Formula & Space group & Functional & Result \\
\hline
RaBr2 & Pnma & r²SCAN+rVV10 & formation energy per atom -2.5 eV atom⁻¹ \\
Ca2LuRuO6 & P2_1/c & DFT (r2SCAN) & density 6.04 g/cm^3; E_compound − E_competing phases -9 meV atom⁻¹; cohesive energy (E_coh) 5.93 eV atom⁻¹ \\